{"formula": "MgYbK2As2", "sg": "P-4m2, tetragonal", "xc": "r2SCAN+rVV10", "mn* parallel to the (001) plane [m_0]": 0.43, "electron effective mass me* along the c direction [m_0]": 0.60}
{"formula": "Ba2AgPuO6", "sg": "I4/m", "xc": "r2SCAN", "mn* parallel to the (001) plane [m_0]": 7.8, "electron effective mass me* along the c direction [m_0]": 14}
{"formula": "V4MgO10", "sg": "P-1, triclinic", "xc": "r2SCAN+U", "effective electron mass at 19° to the c direction [m_0]": 1.6, "me* at 19° from the (010) plane normal [m_0]": 7.5, "electron effective mass m* along a direction tilted 5° from the reciprocal axis a* [m_0]": 21}
{"formula": "LuLiCs2As2", "sg": "Ibam, orthorhombic", "xc": "r2SCAN+rVV10", "electron effective mass me* along the c direction [m_0]": 0.39, "electron effective mass along a [m_0]": 0.57, "me*[010] [m_0]": 1.1}
{"formula": "RhAgS2", "sg": "P3m1, trigonal", "xc": "r2SCAN", "mn* parallel to the (001) plane [m_0]": 0.33, "electron effective mass me* along the c direction [m_0]": 0.35}
{"formula": "MoTl3Br2Cl6", "sg": "P-1, triclinic", "xc": "r2SCAN+U+rVV10", "electron m* at 10° relative to the a–b plane normal [m_0]": 0.91, "electron effective mass m* along a direction tilted 21° from the reciprocal axis a* [m_0]": 2.5, "electron effective mass at 21° from the b axis [m_0]": 3.3}
{"formula": "orthorhombic Cu2BaS2", "xc": "r2SCAN", "me*[010] [m_0]": 0.32, "electron effective mass along a [m_0]": 1.6, "electron effective mass me* along the c direction [m_0]": 3.2}
{"formula": "PtAgH2Cl8", "sg": "C2/m, monoclinic", "xc": "r2SCAN+rVV10", "electron effective mass me* along the c direction [m_0]": 1.1, "me*[010] [m_0]": 5.8, "electron effective mass along a [m_0]": 12}
{"formula": "NiCsBr3", "sg": "P63/mmc, hexagonal", "xc": "r2SCAN+U+rVV10", "mn* parallel to the (001) plane [m_0]": 5.8, "electron effective mass me* along the c direction [m_0]": 17}
{"formula": "Rb3Ag2UCl9", "sg": "C2/m", "xc": "r2SCAN+U", "me*[010] [m_0]": 3.1, "electron effective mass me* along the c direction [m_0]": 7.3, "electron effective mass m* parallel to the reciprocal axis a* [m_0]": 30}
{"formula": "C11H8N2", "sg": "P-1", "xc": "r2SCAN+rVV10", "effective electron mass at 5° to the c direction [m_0]": 2.1, "electron effective mass me* at 13° from a [m_0]": 5.5, "me* at 13° from the (010) plane normal [m_0]": 11}
{"formula": "BiMnRb", "sg": "P4/nmm, tetragonal", "xc": "r2SCAN+rVV10", "mn* parallel to the (001) plane [m_0]": 0.14, "electron effective mass me* along the c direction [m_0]": 0.18}
{"formula": "VTaSr4O8", "sg": "Cmmm, orthorhombic", "xc": "r2SCAN+U", "me*[010] [m_0]": 2.1, "electron effective mass along a [m_0]": 2.6, "electron effective mass me* along the c direction [m_0]": 6.5}
{"formula": "C14H10O2N2Cl2", "sg": "P-1, triclinic", "xc": "r2SCAN+rVV10", "electron effective mass at 17° from the b axis [m_0]": 2.3, "electron m* at 18° relative to the a–b plane normal [m_0]": 8.3, "electron effective mass m* along a direction tilted 6° from the reciprocal axis a* [m_0]": 20}
{"formula": "PdLi2K2O4", "sg": "C2/m, monoclinic", "xc": "r2SCAN", "electron effective mass me* along the c direction [m_0]": 1.9, "me*[010] [m_0]": 4.8}
{"formula": "TcBa2LiH6", "sg": "P-3m1, trigonal", "xc": "r2SCAN", "mn* parallel to the (001) plane [m_0]": 1.3, "electron effective mass me* along the c direction [m_0]": 1.3}